Simulation summary

ωB97X-D3(BJ) run on gaseous GaBr3(NCMe), name: (acetonitrile)tribromogallium finished: Ga-Br distance (center to ligand) = 2.287 Å, Ga-N distance = 2.075 Å, Br-Ga-Br angle = 117 degrees, smallest Br-Ga-N angle = 100 degrees, largest Br-Ga-N angle = 101 degrees
ωB97X-D3(BJ) run on gaseous GaBr2I, name: dibromoiodogallium finished: Ga-Br distance (center to ligand) = 2.254 Å, Ga-I distance = 2.431 Å, Br-Ga-Br angle = 119 degrees, smallest Br-Ga-I angle = 120 degrees, largest Br-Ga-I angle = 121 degrees
PBE0-D3(BJ) run on gaseous GaBr3(CO) finished: Ga-Br distance (centre to ligand) = 2.275 Å, Ga-C distance (centre to ligand) = 2.308 Å, intrinsic atomic orbital charge on the central Ga = 0.53 e, Bader charge on the central Ga = 1.45 e